Calculated properties

Ir3 cluster on Rh(111), lowest-energy structure lying parallel to the surface / DFT-PBEsol / shortest Ir-Ir distance within the cluster 2.41 Å / shortest distance to a surface Rh atom 2.43 Å / net Bader charge on the cluster -0.28 e / net Hirshfeld spin moment on the cluster 0.0 μB / adhesion energy against the free cluster frozen in this shape (positive if bound) 11.19 eV
amorphous indium gallium zinc oxide with an atomic ratio of In:Ga:Zn = 3:2:1, O atom (of a hydroxyl; neighbours Ga at 2.05 Å (which has 6 O), In at 2.26 Å (5 O), In at 2.54 Å (5 O); H at 0.984 Å; 0.98 Å from the defect) at interstitial H (charge +1; as a hydroxyl; nearest metals Ga at 2.4 Å, In at 2.6 Å, Zn at 2.6 Å, Ga at 2.8 Å and In at 3.1 Å) / r²SCAN ΔSCF (remark: a learned potential made the glass; without the cell's charged background, about 0.2 eV higher per unit of positive charge) / core-level O 1s binding-energy shift (relative to its element's mean in the defect-free film) 1.19 eV
gaseous SbCl⁻, doublet, anion of: antimony monochloride / ωB97X-D3(BJ) / zero-point energy 0.018 eV / harmonic wavenumber 296 cm-1
freestanding (-111)-oriented monoclinic HfO2 (P21/c) thin film with a thickness of 6 cation layers, no surface passivation, Gd incorporated on Hf sites of the uppermost cation layer, 2 per 44 Å² cell along with 1 oxygen vacancy / r²SCAN+rVV10 (remark: not checked against measurements; the k-mesh can miss a band edge; 4f levels left out) / ionisation energy (face near the dopants) 5.66 eV / ionisation energy (far face) 6.84 eV / electron affinity (face near the dopants) 1.70 eV / electron affinity (far face) 2.88 eV / calculated band gap (counting any surface states) 3.96 eV
hexagonal tantalum disilicide (TaSi2) (P6222), antisite mixing between the sublattices, degree of long-range order η = 0.76, 1 for perfect order, 0 for a random alloy / DFT-PBEsol / density of states at the Fermi level 0.35 states/(eV atom) / energy above the perfect crystal 0.238 eV/atom
gaseous GeMe3(OPh), name: trimethyl(phenoxy)germane / PBE0-D3(BJ)//ωB97X-D3(BJ) (remark: not checked against measurements) / vertical ionization energy 8.14 eV / adiabatic ionization energy 7.42 eV
amorphous In-Zn oxide (In:Zn = 1:2), O atom (bonded to 2 In and 1 Zn at 1.94 to 2.10 Å), defect-free, quenched sample 2 / LAK on r²SCAN geometries (remark: such values missed their lab check; a learned potential made the glass) / quadrupole coupling C_Q of ¹⁷O -3.56 MHz
reaction Ru(dmpd)2* → Ru(CH3C(CH)CHC(CH2)CH3)(dmpd)* + H* on Ru(10-15), dmpd: 2,4-dimethylpentadienyl / rev-vdW-DF2 (remark: this method missed its lab check) / activation barrier from the adsorbed reactant 0.03 eV / energy of the transition state relative to the gas-phase reactant -4.65 eV
isolated neutral Te–Ba atom pair, lowest state found, a positive value means Ba is the positive end of the dipole / scalar-relativistic r²SCAN / dipole moment (0.35 Å apart) 1.15 D / dipole moment (0.4 Å apart) 0.73 D / dipole moment (0.45 Å apart) 0.84 D / dipole moment (0.5 Å apart) -0.20 D / dipole moment (0.6 Å apart) 1.16 D / dipole moment (0.7 Å apart) -0.17 D
gas-phase protolysis Si(CH3)3(N(CH3)2) + CH3OH → Si(CH3)2(N(CH3)2)(OCH3) + CH4 / transition-state theory with Eckart tunneling on PW6B95-D3(BJ)//ωB97X-D3(BJ) (remark: the same calculation in ωB97M-V missed its lab check on rates) / log10 of the rate constant in cm³ molecule⁻¹ s⁻¹ (100 °C, high-pressure limit) -39.9 / log10 of the rate constant in cm³ molecule⁻¹ s⁻¹ (200 °C, high-pressure limit) -34.7 / log10 of the rate constant in cm³ molecule⁻¹ s⁻¹ (300 °C, high-pressure limit) -31.3 / log10 of the rate constant in cm³ molecule⁻¹ s⁻¹ (400 °C, high-pressure limit) -28.8
a-SiO2 (4.1 OH/nm²), inhibitor layer of methanesulfonic acid (bound by MeSO3H + OH* → CH3SO3* + H2O), 1.45 nm² of surface per supercell / optB88-vdW//r²SCAN+rVV10 (remark: r2SCAN+rVV10 missed its lab check on layers' densities and losses; one patch of a glass that a learned potential made; the slab has a lower form) / reaction energy per added molecule (from 0 to 0.7 per nm²) -0.51 eV / reaction energy per added molecule (from 0.7 to 1.4 per nm²) -0.25 eV / reaction energy per added molecule (from 1.4 to 2.1 per nm²) -0.23 eV / reaction energy per added molecule (from 2.1 to 2.8 per nm²) -0.16 eV / reaction energy per added molecule (from 2.8 to 3.4 per nm²) -0.23 eV / reaction energy per added molecule (from 3.4 to 4.1 per nm²) 0.53 eV
12-formula-unit anatase TiO2 cell containing 2 Al_Ti and 1 oxygen vacancy (V_O), most stable of the configurations tested, unstressed / r²SCAN+rVV10 (remark: this method missed its lab check; these methods wrongly put other TiO2 phases below rutile) / energy relative to the rutile phase -23.5 meV per formula unit